Formula; Space group; System; Functional; Remark; Result
4H-SiC; P63mc; vanadium (V, which isn't a vacancy) on Si's site next to interstitial H, 4H polytype, charge -2, spin 1, on the quasi-cubic site of Si, about Cs symmetry, nucleus: Si with 4 C at 1.82 to 1.91 Å, 3.08 Å from the atom with the most spin, mean of 2 alike; PBEsol on HSE06 geometries; -; net spin on the atom (in its Voronoi cell) 0.008 electrons
monoclinic HfO2; P21/c; Os on Hf's site, charge 0, spin 1, about C1 symmetry, nucleus: Hf with 7 O at 2.04 to 2.29 Å, 3.35 Å from the atom with the most spin, mean of 2 alike; PBEsol on HSE06 geometries; -; net spin on the atom (in its Voronoi cell) 0.003 electrons
germanium; -; Hg substitutional, at the measured lattice, charge -1, spin 1/2, about Cs symmetry, nucleus: Ge with 4 Ge at 2.45 Å, 3.94 Å from the atom with the most spin, mean of 2 alike; r2SCAN on HSE06 geometries; "probably depends on the cell's size; sensitive to the k-mesh"; net spin on the atom (in its Voronoi cell) 0.032 electrons
silicon; -; Cu interstitial defect, charge 0, spin 1/2, about Td symmetry, nucleus: Cu with 10 Si at 2.42 to 2.76 Å, part of the defect and with the most spin; r2SCAN on HSE06 geometries; probably depends on the cell's size; net spin on the atom (in its Voronoi cell) 0.106 electrons
ordered Hf0.5Zr0.5O2; Pc; W on the Hf site adjacent to a Zr vacancy, polar orthorhombic phase, Hf and Zr in alternate (001) planes, charge -3, spin 1/2, about C1 symmetry, nucleus: Zr with 7 O at 2.04 to 2.25 Å, 3.47 Å from the atom with the most spin; HSE06; -; "net spin on the atom (in its Voronoi cell) 0.003 electrons; net s spin on the atom (in its PAW sphere) 0.002 electrons; net d spin on the atom (in its PAW sphere) 0.002 electrons"
gallium nitride; -; Au on the Ga site, charge -1, spin 1/2, about C3v symmetry, nucleus: Au with 4 N at 2.15 to 2.22 Å, part of the defect and with the most spin; r2SCAN on HSE06 geometries; -; net spin on the atom (in its Voronoi cell) 0.392 electrons
alpha-alumina; R-3c; Pd on the Al site, charge -1, spin 1, about C3 symmetry, nucleus: Pd with 6 O at 2.07 to 2.18 Å, part of the defect and with the most spin; DD-PBE0 on HSE06 geometries; -; net spin on the atom (in its Voronoi cell) 1.425 electrons
aluminum nitride; -; Zr on the Al site adjacent to an Al vacancy, charge -1, spin 1/2, about C1 symmetry, nucleus: Al with 4 N at 1.87 to 1.89 Å, 1.87 Å from the atom with the most spin; PBEsol on HSE06 geometries; -; net spin on the atom (in its Voronoi cell) 0.004 electrons
β-silicon nitride; -; Mg on the Si site adjacent to P on the Si site, charge +1, spin 1, about C1 symmetry, nucleus: Si with 4 N at 1.72 to 1.74 Å, 3.54 Å from the atom with the most spin; r2SCAN on HSE06 geometries; -; net spin on the atom (in its Voronoi cell) -0.002 electrons
gallium arsenide; -; Ga on the As site adjacent to an As vacancy, charge 0, spin 1/2, about C1 symmetry, nucleus: Ga with 3 As at 2.43 to 2.51 Å and 1 Ga at 2.48 Å, 2.48 Å from the atom with the most spin; PBEsol on HSE06 geometries; -; net spin on the atom (in its Voronoi cell) 0.112 electrons